{"compound": "hydroxylated α-cristobalite SiO2(101) with 4.9 single silanols per nm²", "system": "reaction O-Sn(NMe2)3* + H2O + H2O → O-Sn(NMe2)2(OH)* + HNMe2 + H2O (co-reactant's ligand exchange; following O-H* + Sn(NMe2)4 → O-Sn(NMe2)3* + HNMe2; the grafted Sn is bonded to one O of the surface), 1.63 nm² cell", "method": "HSE06-D3(BJ)//r²SCAN+rVV10", "remark": "not checked against measurements", "adsorption energy of both molecules together, before reaction, negative if bound [eV]": -1.19, "reaction energy with both reactants and products at infinite separation [eV]": -0.15, "reaction energy for the lowest-energy site found, between separated reactants and separated products [eV]": -0.24, "reaction energy from separated reactants to adsorbed products, before desorption [eV]": -1.44, "total E_des of the two product gases [eV]": 1.29}
{"compound": "slab of Si(110) whose top-layer atoms are each capped with one H", "system": "etch step (*Si)(*SiH)2SiF + HF(g) + H2O(g) → (*SiH)2SiF2 + *SiH + H2O(g) (HF breaking the Si-Si back bond, with H2O as the proton's relay), 1.25 nm² cell", "method": "r²SCAN+rVV10", "remark": "not checked against measurements", "total binding energy of the two coadsorbed reactants relative to the free molecules and surface (negative if bound) [eV]": -0.84, "E_rxn (non-interacting products minus non-interacting reactants) [eV]": -1.01, "reaction energy from separated reactants to adsorbed products [eV]": -1.24, "desorption energy E_des of the volatile product [eV]": 0.23}
{"compound": "a-Si3N4 surface at coverages of 4.3 nm⁻² for NH2 and 4.3 nm⁻² for NH", "system": "etch step (*N)2(*NH)Si(NH2) + HF(g) + HF(g) → (*N)(*NH)SiF(NH2) + *NH + HF(g) (HF breaking the Si-N back bond (to *N), with a second HF as the proton's relay), at the Si that starts bonded to N at 1.71, N at 1.71, N at 1.81 and N at 1.85 Å, whose 1.81 Å bond breaks, 1.16 nm² cell", "method": "RPBE//r²SCAN+rVV10", "remark": "not checked against measurements; a lower adsorbed state, with the proton already passed, may exist; a proton is already shared or passed in the adsorbed state; one patch of a glass that a learned potential made; one site of one small amorphous model; the surface is metastable, as it has a lower form", "total binding energy of the two coadsorbed reactants relative to the free molecules and surface (negative if bound) [eV]": -1.04}